Relaxed structures from a DFT study of Cd on Ga's site at the threading edge (a-type) dislocation in GaN (P63mc)

They can include metastable forms and reference structures, such as a clean host or a free molecule. Learned potentials proposed many of the starting structures, and made any amorphous part.

The defect in the dipole's cell (CdGa339N340, charge -1), relaxed in r2SCAN:
680
Lattice="27.1075 0 -0.0001 1.6682 27.6389 -0.0003 0 0 10.3674" pbc="T T T"
Ga 22.857 0.249 0
Ga 26.257 0.396 0
Ga 2.556 0.562 -0.001
Ga 18.02 8.408 0
Ga 21.156 8.375 -0.001
Ga 14.925 8.535 0
Ga 19.611 11.148 0.001
Ga 22.69 11.161 0
Ga 16.563 11.273 -0.001
Ga 25.739 11.3 0
Ga 22.631 16.659 0.047
Ga 4.502 17.382 -0.001
Ga 21.184 22.335 0.022
Ga 22.868 25.132 0.004
Ga 26.298 25.304 0.002
Ga 2.588 25.468 -0.001
Ga 23.842 19.765 0.054
Ga 21.094 19.204 0.232
N 18.019 8.414 1.948
N 21.156 8.376 1.948
N 24.296 8.435 1.947
N 14.922 8.549 1.947
N 27.401 8.585 1.946
N 3.311 8.814 1.935
N 11.902 8.762 1.94
N 6.125 9.206 1.887
N 9.083 9.161 1.894
N 19.615 11.16 1.94
N 22.685 11.172 1.94
N 16.573 11.289 1.94
N 25.73 11.315 1.94
N 13.582 11.512 1.94
N 1.615 11.552 1.938
N 4.551 11.841 1.923
N 10.653 11.805 1.925
N 7.61 11.942 1.92
N 21.142 13.904 1.925
N 18.127 14.012 1.93
N 24.161 14.03 1.927
N 15.157 14.265 1.937
N 27.132 14.299 1.938
N 3.007 14.537 1.935
N 12.185 14.51 1.935
N 6.06 14.664 1.933
N 9.146 14.656 1.933
N 19.651 16.698 1.905
N 16.728 17.009 1.933
N 25.544 17.041 1.926
N 13.743 17.241 1.936
N 1.439 17.257 1.939
N 4.501 17.391 1.94
N 7.602 17.434 1.94
N 10.696 17.384 1.939
N 18.388 19.746 1.908
N 15.405 19.963 1.93
N 26.877 19.964 1.932
N 2.873 20.096 1.944
N 12.325 20.1 1.94
N 6.025 20.169 1.946
N 9.186 20.171 1.944
N 17.599 22.512 1.943
N 14.204 22.731 1.948
N 19.494 0.176 1.965
N 22.856 0.221 1.965
N 16.136 0.251 1.964
N 12.739 0.434 1.964
N 26.256 0.362 1.963
N 2.555 0.529 1.964
N 9.331 0.634 1.968
N 5.957 0.671 1.969
N 17.846 2.915 1.961
N 21.163 2.894 1.961
N 14.506 3.023 1.963
N 24.5 2.96 1.961
N 0.768 3.098 1.962
N 11.109 3.221 1.968
N 4.186 3.282 1.967
N 7.649 3.441 1.981
N 19.531 5.621 1.957
N 22.794 5.635 1.956
N 16.265 5.687 1.958
N 26.079 5.726 1.958
N 12.966 5.836 1.963
N 2.299 5.89 1.962
N 9.567 6.106 1.975
N 5.714 6.164 1.972
N 22.613 16.706 1.971
N 21.094 19.532 2.031
N 23.873 19.793 1.989
N 21.174 22.337 1.984
N 24.746 22.534 1.959
N 28.127 22.711 1.955
N 4.335 22.839 1.954
N 7.62 22.892 1.954
N 10.899 22.856 1.952
N 19.459 25.11 1.967
N 22.869 25.108 1.972
N 16.037 25.294 1.958
N 26.301 25.272 1.964
N 2.59 25.438 1.96
N 12.642 25.494 1.959
N 5.956 25.567 1.961
N 9.294 25.592 1.961
Ga 19.5 2.023 2.591
Ga 16.158 2.097 2.59
Ga 22.842 2.064 2.591
Ga 26.215 2.196 2.592
Ga 12.774 2.278 2.592
Ga 2.511 2.368 2.594
Ga 5.941 2.531 2.596
Ga 9.349 2.493 2.596
Ga 21.164 4.734 2.591
Ga 17.883 4.755 2.591
Ga 24.456 4.798 2.591
Ga 0.674 4.931 2.591
Ga 14.583 4.863 2.591
Ga 4.07 5.12 2.595
Ga 11.213 5.061 2.596
Ga 7.665 5.307 2.634
Ga 16.425 7.526 2.594
Ga 19.576 7.46 2.593
Ga 22.743 7.474 2.593
Ga 25.9 7.563 2.593
Ga 1.898 7.711 2.593
Ga 13.325 7.663 2.594
Ga 4.901 7.923 2.592
Ga 10.309 7.875 2.596
Ga 18.058 10.249 2.593
Ga 21.154 10.21 2.593
Ga 24.248 10.271 2.593
Ga 15.009 10.39 2.592
Ga 27.3 10.426 2.592
Ga 12.016 10.608 2.589
Ga 3.183 10.654 2.588
Ga 6.101 10.992 2.587
Ga 9.1 10.96 2.589
Ga 19.61 12.983 2.589
Ga 22.684 12.998 2.59
Ga 16.574 13.123 2.589
Ga 25.718 13.151 2.589
Ga 1.588 13.398 2.587
Ga 13.597 13.36 2.587
Ga 10.63 13.622 2.59
Ga 4.564 13.653 2.59
Ga 7.601 13.743 2.59
Ga 21.128 15.708 2.587
Ga 18.11 15.833 2.583
Ga 24.176 15.851 2.589
Ga 15.166 16.113 2.585
Ga 27.108 16.147 2.586
Ga 12.182 16.342 2.588
Ga 3.002 16.365 2.59
Ga 6.06 16.484 2.59
Ga 9.138 16.477 2.59
Ga 19.662 18.49 2.6
Ga 22.567 18.533 2.603
Ga 16.827 18.861 2.573
Ga 25.443 18.881 2.594
Ga 1.354 19.094 2.587
Ga 13.828 19.08 2.584
Ga 4.464 19.221 2.589
Ga 10.739 19.216 2.587
Ga 7.606 19.263 2.588
Ga 19.263 21.437 2.575
Ga 23.078 21.513 2.58
Ga 15.831 21.764 2.566
Ga 26.495 21.765 2.578
Ga 2.71 21.919 2.584
Ga 12.517 21.925 2.579
Ga 5.989 21.999 2.586
Ga 9.249 22.002 2.584
Ga 21.162 24.194 2.579
Ga 17.707 24.342 2.576
Ga 24.626 24.357 2.586
Ga 28.036 24.536 2.588
Ga 14.297 24.562 2.58
Ga 4.298 24.671 2.587
Ga 7.628 24.728 2.587
Ga 10.947 24.692 2.585
Ga 19.472 26.966 2.587
Ga 22.848 26.961 2.589
Ga 16.073 27.136 2.586
Ga 26.253 27.105 2.591
Ga 2.552 27.27 2.591
Ga 12.669 27.338 2.588
Ga 5.947 27.41 2.59
Ga 9.305 27.439 2.59
Ga 7.591 8.452 2.719
N 17.885 4.772 4.549
N 21.165 4.752 4.548
N 24.454 4.818 4.548
N 0.668 4.954 4.55
N 16.431 7.521 4.538
N 19.577 7.461 4.54
N 22.742 7.476 4.539
N 25.892 7.56 4.537
N 1.878 7.699 4.532
N 13.341 7.651 4.535
N 10.34 7.849 4.526
N 4.863 7.895 4.521
N 7.585 8.156 4.513
N 18.051 10.234 4.533
N 21.153 10.2 4.534
N 24.254 10.257 4.533
N 14.999 10.369 4.533
N 27.309 10.405 4.532
N 3.192 10.633 4.528
N 12.004 10.585 4.53
N 9.082 10.913 4.509
N 6.114 10.95 4.504
N 19.598 12.961 4.524
N 22.691 12.978 4.527
N 16.553 13.097 4.527
N 25.737 13.125 4.526
N 13.576 13.333 4.53
N 1.607 13.373 4.53
N 4.579 13.629 4.522
N 10.611 13.595 4.524
N 7.599 13.72 4.519
N 21.12 15.673 4.5
N 18.085 15.798 4.515
N 24.199 15.818 4.509
N 15.149 16.085 4.526
N 27.124 16.119 4.53
N 3.015 16.346 4.531
N 12.167 16.319 4.529
N 6.064 16.47 4.53
N 9.132 16.461 4.529
N 19.642 18.429 4.504
N 22.585 18.48 4.531
N 16.823 18.828 4.51
N 25.437 18.851 4.525
N 1.355 19.08 4.535
N 13.823 19.06 4.53
N 4.466 19.215 4.537
N 10.736 19.206 4.535
N 7.605 19.258 4.537
N 23.079 21.555 4.55
N 15.822 21.771 4.54
N 2.71 21.932 4.547
N 12.516 21.933 4.543
N 5.989 22.01 4.546
N 9.249 22.012 4.545
N 17.702 24.386 4.548
N 14.292 24.591 4.548
N 10.945 24.714 4.549
N 19.5 2.05 4.554
N 16.155 2.125 4.554
N 22.844 2.094 4.553
N 26.217 2.231 4.553
N 12.769 2.31 4.558
N 2.513 2.402 4.558
N 9.344 2.518 4.567
N 5.942 2.555 4.567
N 14.586 4.882 4.551
N 4.064 5.146 4.559
N 11.214 5.086 4.561
N 7.658 5.319 4.593
N 19.227 21.477 4.557
N 26.494 21.778 4.55
N 21.168 24.222 4.559
N 24.629 24.4 4.554
N 28.039 24.57 4.552
N 4.301 24.698 4.551
N 7.629 24.749 4.55
N 19.471 26.996 4.558
N 22.851 26.997 4.557
N 26.257 27.145 4.554
N 16.066 27.173 4.554
N 2.556 27.307 4.554
N 5.95 27.439 4.557
N 12.662 27.369 4.556
N 9.303 27.464 4.557
Ga 19.493 0.199 5.182
Ga 16.134 0.274 5.18
Ga 22.858 0.251 5.183
Ga 26.257 0.396 5.183
Ga 12.737 0.461 5.181
Ga 2.555 0.562 5.183
Ga 5.957 0.693 5.182
Ga 9.331 0.654 5.181
Ga 17.846 2.934 5.181
Ga 21.164 2.915 5.181
Ga 14.506 3.046 5.18
Ga 24.5 2.986 5.181
Ga 0.767 3.128 5.181
Ga 11.108 3.249 5.18
Ga 4.185 3.315 5.18
Ga 7.649 3.451 5.182
Ga 19.533 5.631 5.18
Ga 22.793 5.647 5.18
Ga 16.27 5.695 5.179
Ga 26.074 5.739 5.178
Ga 12.973 5.844 5.174
Ga 2.291 5.902 5.172
Ga 9.565 6.126 5.171
Ga 5.717 6.196 5.169
Ga 18.02 8.408 5.183
Ga 21.156 8.375 5.183
Ga 24.295 8.431 5.182
Ga 14.925 8.534 5.183
Ga 27.396 8.573 5.182
Ga 11.909 8.74 5.182
Ga 3.3 8.793 5.179
Ga 9.047 9.103 5.163
Ga 6.151 9.15 5.159
Ga 19.61 11.148 5.183
Ga 22.69 11.162 5.184
Ga 16.563 11.272 5.183
Ga 25.739 11.3 5.182
Ga 1.622 11.532 5.179
Ga 13.571 11.49 5.179
Ga 4.567 11.815 5.176
Ga 10.632 11.776 5.176
Ga 7.607 11.918 5.175
Ga 21.141 13.887 5.187
Ga 18.112 13.99 5.181
Ga 24.175 14.013 5.189
Ga 15.141 14.244 5.177
Ga 27.144 14.278 5.179
Ga 3.02 14.517 5.18
Ga 12.168 14.488 5.18
Ga 9.137 14.641 5.18
Ga 6.065 14.65 5.18
Ga 19.642 16.649 5.186
Ga 22.622 16.652 5.16
Ga 16.721 16.992 5.172
Ga 25.544 17.019 5.186
Ga 1.44 17.242 5.181
Ga 13.736 17.222 5.18
Ga 4.503 17.382 5.183
Ga 7.6 17.427 5.182
Ga 10.692 17.373 5.182
Ga 18.41 19.711 5.199
Ga 23.842 19.77 5.174
Ga 15.428 19.947 5.176
Ga 26.849 19.95 5.191
Ga 2.861 20.094 5.183
Ga 12.335 20.095 5.179
Ga 6.022 20.171 5.182
Ga 9.189 20.172 5.181
Ga 21.236 22.36 5.226
Ga 17.609 22.533 5.186
Ga 24.736 22.56 5.198
Ga 14.216 22.746 5.175
Ga 28.116 22.731 5.181
Ga 4.331 22.856 5.181
Ga 7.621 22.906 5.18
Ga 10.905 22.87 5.178
Ga 19.46 25.126 5.181
Ga 22.872 25.137 5.186
Ga 16.04 25.318 5.179
Ga 26.298 25.304 5.185
Ga 2.588 25.467 5.183
Ga 12.644 25.515 5.178
Ga 5.957 25.59 5.181
Ga 9.296 25.611 5.18
Ga 21.096 19.272 5.312
N 22.6 16.528 7.028
N 23.964 19.947 7.043
N 19.493 0.184 7.148
N 22.863 0.233 7.148
N 16.136 0.253 7.147
N 12.74 0.433 7.148
N 26.262 0.37 7.146
N 2.557 0.531 7.148
N 17.845 2.917 7.144
N 21.164 2.897 7.144
N 14.506 3.023 7.146
N 24.502 2.964 7.144
N 0.771 3.1 7.145
N 19.53 5.621 7.14
N 22.794 5.635 7.14
N 16.264 5.686 7.142
N 26.081 5.726 7.141
N 12.965 5.836 7.147
N 2.301 5.89 7.145
N 18.016 8.409 7.131
N 21.155 8.373 7.131
N 24.297 8.431 7.131
N 14.921 8.548 7.131
N 27.404 8.582 7.129
N 3.312 8.814 7.119
N 11.902 8.761 7.124
N 6.125 9.206 7.071
N 9.083 9.161 7.078
N 19.608 11.145 7.122
N 22.686 11.161 7.122
N 16.571 11.288 7.124
N 25.736 11.304 7.123
N 13.58 11.509 7.123
N 1.615 11.552 7.122
N 4.551 11.841 7.106
N 10.652 11.804 7.109
N 7.609 11.942 7.103
N 21.125 13.864 7.114
N 18.125 14.012 7.115
N 24.176 14 7.119
N 15.151 14.258 7.12
N 27.133 14.3 7.122
N 3.008 14.537 7.118
N 12.183 14.508 7.119
N 6.061 14.664 7.117
N 9.145 14.655 7.117
N 19.663 16.696 7.105
N 16.715 16.992 7.112
N 25.531 17.049 7.126
N 13.738 17.238 7.121
N 1.438 17.256 7.122
N 4.5 17.391 7.124
N 7.6 17.434 7.124
N 10.694 17.384 7.123
N 18.318 19.703 7.116
N 20.925 19.804 7.061
N 15.386 19.958 7.114
N 26.89 19.966 7.127
N 2.876 20.095 7.128
N 12.316 20.1 7.123
N 6.025 20.169 7.129
N 9.184 20.172 7.128
N 17.618 22.494 7.137
N 14.209 22.727 7.135
N 28.133 22.717 7.138
N 4.337 22.84 7.138
N 7.62 22.892 7.138
N 10.9 22.856 7.136
N 16.042 25.291 7.144
N 26.314 25.293 7.146
N 2.593 25.441 7.144
N 12.643 25.493 7.143
N 5.957 25.568 7.144
N 9.295 25.591 7.145
N 9.332 0.633 7.152
N 5.958 0.672 7.153
N 11.109 3.22 7.151
N 4.187 3.282 7.151
N 7.65 3.441 7.165
N 9.567 6.105 7.159
N 5.715 6.165 7.156
N 21.268 22.415 7.172
N 24.776 22.593 7.152
N 19.466 25.117 7.151
N 22.884 25.143 7.154
Ga 19.683 18.508 7.729
Ga 19.443 21.321 7.696
Ga 15.854 21.754 7.744
Ga 19.499 2.027 7.774
Ga 16.157 2.098 7.774
Ga 22.844 2.071 7.775
Ga 26.218 2.201 7.776
Ga 12.774 2.277 7.776
Ga 2.513 2.369 7.778
Ga 5.941 2.531 7.78
Ga 9.349 2.493 7.78
Ga 21.164 4.736 7.775
Ga 17.882 4.756 7.775
Ga 24.457 4.8 7.775
Ga 0.675 4.932 7.775
Ga 14.582 4.863 7.775
Ga 4.071 5.12 7.778
Ga 11.213 5.06 7.78
Ga 7.666 5.307 7.818
Ga 16.423 7.523 7.778
Ga 19.575 7.459 7.777
Ga 22.744 7.473 7.776
Ga 25.901 7.562 7.777
Ga 1.9 7.71 7.777
Ga 13.324 7.663 7.778
Ga 4.901 7.923 7.776
Ga 10.309 7.875 7.779
Ga 18.054 10.242 7.777
Ga 21.152 10.206 7.776
Ga 24.25 10.267 7.776
Ga 15.007 10.389 7.776
Ga 27.304 10.421 7.776
Ga 12.015 10.606 7.773
Ga 3.184 10.655 7.771
Ga 6.101 10.992 7.771
Ga 9.099 10.959 7.773
Ga 19.597 12.965 7.775
Ga 22.684 12.987 7.77
Ga 16.572 13.124 7.772
Ga 25.729 13.138 7.774
Ga 1.589 13.4 7.771
Ga 13.593 13.356 7.771
Ga 10.628 13.621 7.773
Ga 4.564 13.653 7.773
Ga 7.601 13.743 7.773
Ga 21.132 15.671 7.77
Ga 18.108 15.836 7.765
Ga 24.159 15.837 7.763
Ga 15.158 16.103 7.768
Ga 27.101 16.153 7.769
Ga 12.179 16.34 7.772
Ga 3 16.365 7.773
Ga 6.059 16.484 7.774
Ga 9.136 16.476 7.774
Cd 22.53 18.516 7.804
Ga 16.791 18.834 7.77
Ga 25.401 18.918 7.758
Ga 1.356 19.092 7.772
Ga 13.815 19.08 7.768
Ga 4.465 19.221 7.772
Ga 10.734 19.216 7.771
Ga 7.604 19.263 7.772
Ga 23.11 21.542 7.75
Ga 26.495 21.773 7.755
Ga 2.711 21.92 7.766
Ga 12.521 21.925 7.762
Ga 5.989 22 7.769
Ga 9.25 22.003 7.768
Ga 21.184 24.235 7.773
Ga 17.723 24.32 7.756
Ga 24.638 24.394 7.774
Ga 28.039 24.541 7.77
Ga 14.302 24.558 7.762
Ga 4.299 24.672 7.771
Ga 7.629 24.728 7.771
Ga 10.948 24.692 7.768
Ga 19.47 26.97 7.77
Ga 22.854 26.982 7.774
Ga 16.075 27.132 7.77
Ga 26.26 27.119 7.775
Ga 2.554 27.273 7.775
Ga 12.67 27.337 7.772
Ga 5.948 27.411 7.774
Ga 9.305 27.439 7.773
Ga 7.591 8.451 7.903
N 16.155 2.125 9.738
N 19.5 2.05 9.738
N 22.844 2.094 9.738
N 26.217 2.231 9.737
N 12.769 2.31 9.742
N 2.513 2.402 9.742
N 17.885 4.772 9.733
N 21.165 4.752 9.732
N 24.454 4.818 9.732
N 14.586 4.882 9.735
N 0.668 4.954 9.734
N 4.064 5.146 9.743
N 11.215 5.086 9.744
N 16.431 7.521 9.723
N 19.577 7.461 9.724
N 22.742 7.476 9.723
N 25.892 7.56 9.721
N 1.878 7.699 9.716
N 13.341 7.651 9.718
N 10.34 7.849 9.71
N 4.863 7.895 9.705
N 7.585 8.156 9.697
N 18.051 10.235 9.718
N 21.153 10.2 9.718
N 24.254 10.257 9.718
N 14.999 10.369 9.717
N 27.309 10.405 9.717
N 3.192 10.634 9.711
N 12.004 10.585 9.714
N 9.082 10.913 9.693
N 6.114 10.95 9.688
N 19.598 12.962 9.711
N 22.691 12.974 9.708
N 16.555 13.099 9.711
N 25.74 13.124 9.713
N 13.577 13.333 9.714
N 1.606 13.374 9.714
N 4.579 13.629 9.706
N 10.611 13.595 9.707
N 7.599 13.72 9.703
N 21.144 15.683 9.704
N 18.089 15.802 9.696
N 24.182 15.823 9.703
N 15.153 16.085 9.711
N 27.12 16.123 9.712
N 3.014 16.346 9.715
N 12.169 16.32 9.713
N 6.064 16.47 9.714
N 9.132 16.461 9.713
N 19.679 18.45 9.655
N 16.832 18.826 9.71
N 25.423 18.876 9.706
N 1.358 19.078 9.721
N 13.828 19.061 9.716
N 4.467 19.215 9.721
N 10.738 19.206 9.719
N 7.606 19.259 9.721
N 19.281 21.473 9.712
N 15.835 21.768 9.723
N 26.499 21.785 9.731
N 2.711 21.933 9.731
N 12.519 21.933 9.727
N 5.99 22.01 9.729
N 9.251 22.011 9.728
N 17.708 24.383 9.73
N 24.629 24.406 9.744
N 14.294 24.59 9.73
N 28.04 24.572 9.736
N 4.302 24.698 9.735
N 7.63 24.749 9.734
N 10.946 24.714 9.733
N 19.471 26.997 9.741
N 22.85 26.995 9.744
N 26.258 27.146 9.74
N 16.067 27.171 9.738
N 2.556 27.308 9.738
N 5.951 27.44 9.74
N 12.663 27.368 9.739
N 9.303 27.464 9.741
N 9.344 2.518 9.75
N 5.942 2.555 9.751
N 7.658 5.319 9.777
N 23.099 21.533 9.751
N 21.167 24.219 9.754
N 22.607 18.467 9.921
Ga 9.048 9.103 10.347
Ga 6.151 9.151 10.343
Ga 18.435 19.724 10.341
Ga 17.626 22.528 10.337
Ga 19.493 0.199 10.365
Ga 16.134 0.274 10.364
Ga 12.738 0.46 10.364
Ga 5.957 0.693 10.366
Ga 9.331 0.654 10.365
Ga 17.846 2.934 10.365
Ga 21.164 2.915 10.365
Ga 14.506 3.046 10.364
Ga 24.5 2.985 10.365
Ga 0.767 3.128 10.365
Ga 11.108 3.249 10.364
Ga 4.185 3.315 10.364
Ga 7.649 3.451 10.366
Ga 19.533 5.631 10.364
Ga 22.793 5.647 10.364
Ga 16.27 5.695 10.363
Ga 26.074 5.739 10.362
Ga 12.973 5.844 10.358
Ga 2.291 5.902 10.356
Ga 9.565 6.126 10.355
Ga 5.717 6.196 10.353
Ga 24.295 8.431 10.366
Ga 27.396 8.573 10.366
Ga 11.91 8.74 10.366
Ga 3.3 8.793 10.363
Ga 1.622 11.533 10.363
Ga 13.572 11.49 10.364
Ga 4.567 11.815 10.359
Ga 10.632 11.777 10.36
Ga 7.607 11.918 10.359
Ga 21.143 13.887 10.364
Ga 18.114 13.993 10.365
Ga 24.175 14.012 10.36
Ga 15.142 14.244 10.362
Ga 27.144 14.282 10.362
Ga 3.02 14.518 10.364
Ga 12.169 14.488 10.364
Ga 9.137 14.641 10.364
Ga 6.065 14.65 10.364
Ga 19.646 16.661 10.351
Ga 16.724 16.99 10.362
Ga 25.539 17.031 10.35
Ga 1.439 17.241 10.366
Ga 13.738 17.222 10.363
Ga 7.601 17.427 10.366
Ga 10.693 17.373 10.366
Ga 15.434 19.948 10.359
Ga 26.853 19.956 10.358
Ga 2.863 20.094 10.366
Ga 12.338 20.095 10.363
Ga 6.023 20.171 10.366
Ga 9.191 20.172 10.365
Ga 24.734 22.559 10.363
Ga 14.221 22.745 10.353
Ga 28.117 22.733 10.363
Ga 4.331 22.856 10.364
Ga 7.622 22.906 10.363
Ga 10.907 22.87 10.36
Ga 19.46 25.128 10.364
Ga 16.042 25.316 10.358
Ga 12.645 25.514 10.361
Ga 5.957 25.59 10.365
Ga 9.296 25.611 10.364
